Formula & Symmetry & Case & Theory & ΔE vs. the undeformed cell [meV atom⁻¹] & Average in-plane stress (tensile positive) [GPa] \\
\hline
Ge$_4$RuP$_4$ & P1 & biaxially strained by +3% in the (001) plane & PET-MAD-S 1.6 (machine-learned potential) & 19.06 & 5.416 \\